Calculated properties

compound & space group & system & theory & remark & result \\
\hline
RhCo & P-6m2 & (11-20) surface, 9.2 Å film & DFT-PBEsol & - & spin polarization near the Fermi level -37.00 %; maximum atom-resolved spin moment 2.104 μ_B \\
YTiO3 & R3c & - & optB88-vdW & doubtful: the average over energy may be far from the value at the Fermi level itself, and can even change the other way & spin polarization near the Fermi level 76.95 % \\
HfNbS4 & P-3m1 & V substituting for Nb, 1 in 4 & PBE+D3(BJ) & - & spin polarization near the Fermi level 20.57 % \\
L12 Ni3Fe & Pm-3m & (111) surface, 8.1 Å film & PW91 & doubtful & spin polarization near the Fermi level -63.41 % \\